First-principles data

Q: What does r2SCAN meta-GGA give for TiVOs6B16 [R3m, rhombohedral]?
A: The formation energy is -0.4 eV/atom.

Task: estimate the r2SCAN meta-GGA result for a NaSc3S4(01-15) slab [R-3m, rhombohedral].
Answer: vacuum work function 2.9 eV

Task: estimate the Boltzmann equation in r2SCAN result for Ba2RuO5 [I4mm, tetragonal].
Answer: r2SCAN coherence fraction κ_C/(κ_P + κ_C) at room temperature 8.00 %, ratio of maximum to minimum directional lattice thermal conductivity at room temperature from the Boltzmann transport equation with the r2SCAN functional 1.22, r2SCAN BTE phonon thermal conductivity κ_ph in the direction of poorest heat conduction at room temperature 1.79 W/(m K), r2SCAN average phonon linewidth-to-frequency ratio at room temperature 3.5 % and average κ_L at room temperature (BTE, r2SCAN) 1.91 W/(m K)

Q: What does HSE06 hybrid DFT give for Li2SnO3 [C2/m, monoclinic]?
A: The computed minimum direct band gap is 5.29 eV.

Task: estimate the r2SCAN meta-GGA result for La3Th4N7 [R3, rhombohedral].
Answer: density ρ 9.63 g/cm³, decomposition energy ΔE_d (compound minus competing phases) 9 meV/atom, cohesive energy 6.63 eV/atom and electronic density of states at the Fermi level N(E_F) 0.35 per eV per atom

Task: estimate the a learned potential, quasi-harmonic to first order, on a structure that the potential relaxed and DFT didn't result for Mo2BP3O12 [P63/m, hexagonal].
Answer: MLIP-predicted CLTE at room temperature, averaged over the three axes 5.7 10⁻⁶/K, linear thermal expansivity α averaged over 300–1000 K with a machine-learned force field 7.2 10⁻⁶/K, MLIP-predicted mode-averaged Gruneisen parameter at room temperature 0.46, (∂P/∂T)_V at room temperature from a machine-learned interatomic potential 0.98 MPa/K, linear thermal expansion coefficient along the a axis at room temperature from a machine-learning potential 6.8 10⁻⁶/K and coefficient of thermal expansion in the b direction at room temperature calculated with a machine learning interatomic potential 6.8 10⁻⁶/K

Task: estimate the r2SCAN+rVV10 result for a Ba2SnO2S2(001) slab [I4/mmm, tetragonal].
Answer: ionisation energy 5.4 eV

Task: estimate the r2SCAN meta-GGA result for a MgAl2SiO6(10-11) slab [R3, rhombohedral].
Answer: surface energy per unit area 1.9 J m⁻²

Task: estimate the r2SCAN meta-GGA result for NiGaO2 [P21/m].
Answer: net magnetization 0.0 μ_B/atom

Task: estimate the the Bethe-Salpeter equation (on r2SCAN's bands) result for PbSiF6 [P2/c, monoclinic].
Answer: BSE binding energy of the lowest singlet exciton 1.379 eV, exciton singlet–triplet splitting 1050.4 meV, polarization-maximized oscillator strength of the lowest bright excitonic transition 21.2 per nm³, total oscillator strength of the first bright excitonic transition 7.06 per nm³, energy spacing from the lowest singlet exciton (S_1) to the first nondark one 51 meV and E(first bright exciton) − E(S_1) 51 meV

Task: estimate the r2SCAN+rVV10 result for RbPbF3 [R3c, rhombohedral].
Answer: density ρ 5.84 g/cm³, decomposition energy ΔE_d (compound minus competing phases) 24 meV/atom and cohesive energy 4.03 eV/atom

Task: estimate the HSE06 with spin-orbit coupling result for Rb2As3 [Fmmm, orthorhombic].
Answer: computed band gap 0.9 eV

Q: What does r2SCAN meta-GGA give for a L10 FePd(110) slab?
A: The surface energy per unit area is 1.9 J m⁻².

Task: estimate the HSE06 hybrid DFT result for Cs5RbIn2Bi2As2 [C2].
Answer: computed band gap 0.9 eV

Q: What does r2SCAN+U give for SrSeF [C2/m, monoclinic]?
A: The atomic volume is 22 Å³/atom.

Q: What does an independent-particle absorption spectrum (r2SCAN, shifted to HSE06's gap) give for LaTa3O6 [P6322] (gap: HSE06, wavelength: 589, thickness: 500)?
A: The computed optical absorption edge minus bandgap is 0.51 eV, the 589 nm refractive index is 2.96 and the optical birefringence at 589 nm is 0.866.